Computed values

crystal, symmetry, case, theory, remark, result
In2AlPAs2, I-4m2, "neutral As-on-P antisite, 30-atom cell", TPSSh, -, calculated maximum gap around the Fermi energy 1.308 eV; calculated HOMO-LUMO energy gap ΔEHL 1.308 eV
Al6C3N2, "R-3m, #166", "Pb_Al defect (next to 3 C), substituted fraction x = 1/18", DFT (r2SCAN), -, substitution energy E_sub 5.5 eV
BiTeO3I, "P2_1/c, #14", "Sb_Bi defect, substituted fraction x = 1/4", HSE06+D3(BJ), -, calculated maximum gap around the Fermi energy 3.114 eV; calculated HOMO-LUMO energy gap ΔEHL 3.114 eV
epsilon-dititanium nitride, -, "O_N defect, substituted fraction x = 1/8", DFT (LDA), doubtful: it includes the strain energy of another functional's geometry, substitution energy E_sub -1.4 eV